triclinic C$_6$H$_{20}$CuNiO$_{16}$ (P$\bar{1}$, #2) by r2SCAN+U+rVV10 => mean local plus induced spin moment per Cu atom 1 Bohr magnetons, mean local plus induced spin moment per Ni atom 2 Bohr magnetons
orthorhombic BiAg$_5$S$_4$ (Pmmn, #59) by r2SCAN shifted to the HSE06 gap => calculated absorption edge offset above E$_g$ 0.56 eV, direct absorption onset at α = 10 μm⁻¹ 2.21 eV, absorption coefficient at 589 nm from direct transitions 8.8 per μm, maximum theoretical PV efficiency for a 0.5-micrometer-thick absorber (direct absorption only) 16.3 %
tetragonal Ga$_2$InTe$_4$ (I$\bar{4}$2m, #121) by r2SCAN+rVV10 => mean atomic volume 32.8 Å^3/atom
half-Heusler SnAuY by r2SCAN meta-GGA => electronic density of states N(E$_F$) with SO coupling 0.03 per eV per atom
orthorhombic V$_2$TaC (Cmcm, #63) by r2SCAN meta-GGA => elastic constant C$_{44}$ 184 GPa, elastic constant C$_{55}$ 189 GPa, elastic constant C$_{66}$ 166 GPa
orthorhombic MoAlZnO$_4$ (Cmcm, #63) by r2SCAN+U shifted to the HSE06 gap => real part of the refractive index for E ∥ a at 589 nm 2.01, refractive index n$_b$ at 589 nm 2.06, n (E ∥ c, λ = 589 nm) 2.09
tetragonal Ga$_2$ScSi (P4/mmm, #123) by r2SCAN meta-GGA => per-atom electron population of the occupied Sc(3d) states 2.1, Sc 3d-band center vs. E$_F$ (occupied states) -2.73 eV, per-atom electron population of the occupied Ga(4s) states 1.1, Ga 4s-band center vs. E$_F$ (occupied states) -6.56 eV, per-atom electron population of the occupied Ga(4p) states 2.1, Ga 4p-band center vs. E$_F$ (occupied states) -4.34 eV
tetragonal IrCoTi$_2$Li$_2$Ge$_2$ (P$\bar{4}$m2, #115) by r2SCAN shifted to the HSE06 gap => index of refraction at 589 nm for light polarized perpendicular to the c-axis 5.67, n (E ∥ c, λ = 589 nm) 5.68
hexagonal Ir$_3$LaSi$_2$ (P6/mmm, #191) by r2SCAN meta-GGA => electric field gradient (EFG) V$_{zz}$ at lanthanum nuclei 10.7 ×10²¹ V/m², electric field gradient asymmetry η at the lanthanum nucleus 0.00, La NQCC (absolute value) 53.4 MHz, maximum lanthanum nuclear quadrupole resonance (NQR) frequency 11.5 MHz, electric field gradient (EFG) V$_{zz}$ at silicon nuclei -2.92 ×10²¹ V/m², electric field gradient asymmetry η at the silicon nucleus 0.00
InHfIrO6 (P42nm) by r2SCAN meta-GGA => net magnetization 0.00 μB/atom
rhombohedral AuAg$_2$Mg$_4$ (R$\bar{3}$m, #166) by r2SCAN meta-GGA => per-atom electron population of the occupied Ag(4d) states 9.9, Ag 4d-band center vs. E$_F$ (occupied states) -5.51 eV, per-atom electron population of the occupied Au(5d) states 9.8, Au 5d-band center vs. E$_F$ (occupied states) -5.15 eV
hexagonal AuCeSi (P$\bar{6}$m2, #187) by r2SCAN meta-GGA => μ_Ce 1.01 Bohr magnetons
Ba3Sc2H2O5 (I4/mmm) by HSE06 hybrid DFT => calculated E$_g$^dir 5.08 eV, calculated band gap including spin-orbit coupling 4.95 eV
monoclinic GeS$_2$O$_6$ (P2$_1$/c, #14) by r2SCAN shifted to the HSE06 gap => refractive index n$_b$ at 589 nm 1.74, refractive index n for 589 nm light polarised almost normal to the a–b plane 1.75, RI at 589 nm (vibration direction 4° from a) 1.82
orthorhombic ReNaKH$_9$ (Pnma, #62) by r2SCAN meta-GGA => per-atom electron population of the occupied K(3p) states 6.0, potassium 3p band centre (filled states only, valence band top at zero) -11.10 eV, per-atom electron population of the occupied Re(5d) states 6.1, rhenium 5d band centre (filled states only, valence band top at zero) -1.16 eV, per-atom electron population of the occupied H(1s) states 1.2, hydrogen 1s band centre (filled states only, valence band top at zero) -1.18 eV
tetragonal RuCoSc$_2$ (P4/mmm, #123) by r2SCAN meta-GGA => net magnetization 0.00 μB/atom
hexagonal dilithium carbonate (Li$_2$CO$_3$) (P6$_3$/mcm, #193) by r2SCAN shifted to the HSE06 gap => direct absorption onset at α = 1 μm⁻¹ 7.36 eV, calculated absorption edge offset above E$_g$ 1.58 eV, direct absorption onset at α = 10 μm⁻¹ 7.58 eV, absorption coefficient at 589 nm from direct transitions 0.00 per μm, maximum theoretical PV efficiency for a 0.5-micrometer-thick absorber (direct absorption only) 0.0 %
tetragonal AuNb$_4$Ta$_5$ (P4/mmm, #123) by r2SCAN meta-GGA => Ta 5d partial density of states at the Fermi level per eV per Ta atom 0.89, Nb 4d partial density of states at the Fermi level per eV per Nb atom 0.91, Au 5d partial density of states at the Fermi level per eV per Au atom 0.15
orthorhombic Zr$_2$S (Pnnm, #58) by r2SCAN meta-GGA => per-atom electron population of the occupied Zr(4d) states 3.2, Zr 4d-band center vs. E$_F$ (occupied states) -2.05 eV, per-atom electron population of the occupied S(3p) states 4.4, S 3p-band center vs. E$_F$ (occupied states) -5.83 eV
tetragonal ordered TiNiCuIn$_{0.5}$Ga$_{0.5}$ (P$\bar{4}$m2, #115) by r2SCAN meta-GGA => interband ε$_2$ at 3 eV 15, interband ε$_2$ at 5 eV 9.5
trigonal tellurium disulfide (TeS$_2$) (P$\bar{3}$m1, #164) by r2SCAN + SOC => energy separation of the spin-split valence bands 0.00 meV, valence-band spin-splitting coefficient α 0.00 eV Å, conduction-band spin splitting 0.00 meV, linear spin-splitting coefficient of the conduction band 0.00 eV Å
orthorhombic IrSnAuS$_3$ (Cmcm, #63) by r2SCAN meta-GGA => electronic density of states N(E$_F$) with SO coupling 0.30 per eV per atom
monoclinic Au$_8$Cu$_2$Mg (C2/m, #12) by r2SCAN meta-GGA (remark: metallic, and in good metals electrons carry most of the heat) => B/G 5.06, longitudinal sound velocity v$_L$ 3.37 km s⁻¹, transverse acoustic velocity 1.33 km s⁻¹, average sound velocity 1.51 km s⁻¹, Debye characteristic temperature 177 K, minimal lattice thermal conductivity (k$_{min}$) 0.52 W m-1 K-1
monoclinic BiAuLa (C2/m, #12) by r2SCAN+rVV10 => mean atomic volume 27.6 Å^3/atom